{"formula": "rhombohedral InGa3AlAs5", "sg": "R3m, no. 160", "xc": "HSE", "remark": "without LO-TO splitting", "highest-frequency Γ mode without LO–TO splitting [cm^-1]": 374}
{"formula": "RbNa2P", "sg": "Pmmn", "xc": "GGA-PBEsol", "calculated direct band gap [eV]": 0.243}
{"formula": "Ba2LaTaO6", "sg": "R-3", "xc": "B3LYP", "calculated direct band gap [eV]": 5.557}
{"formula": "tetragonal MgLa2Y", "sg": "P4mm, no. 99", "xc": "MACE-MPA-0 (machine-learned potential)", "elastic stiffness c44 [GPa]": 31.25, "ν_H": 0.264, "v_L (polycrystal) [km/s]": 3.360, "aggregate shear-wave velocity V_S [km/s]": 1.901, "elastic-constant Debye temperature T_D [K]": 197.0}
{"formula": "trigonal Cs2CaMnBr6", "sg": "P-3m1, no. 164", "xc": "PET-OMat-S (machine-learned potential)", "Voigt–Reuss–Hill shear modulus [GPa]": 3.10, "Hill-averaged Young's modulus [GPa]": 8.33, "elastic stiffness c11 [GPa]": 16.69, "elastic stiffness c12 [GPa]": 5.81, "elastic stiffness c13 [GPa]": 2.32, "elastic stiffness c33 [GPa]": 25.47}
{"formula": "orthorhombic Rb2Cu2HfS4", "sg": "C222, no. 21", "xc": "PET-OMat-S (machine-learned potential)", "average volume per atom [Å^3/atom]": 24.8}
{"formula": "InGa5PAs5", "sg": "P3m1", "xc": "GGA-PBEsol", "remark": "without LO-TO splitting", "highest-frequency Γ mode without LO–TO splitting [cm^-1]": 351}
{"formula": "trigonal Cu2GeS3", "sg": "P31m, no. 157", "observed": "Cu2GeS3 (Cc): formation enthalpy -226 kJ/mol (298 K, EMF)", "xc": "SOGGA", "heat of formation [eV atom⁻¹]": -0.26}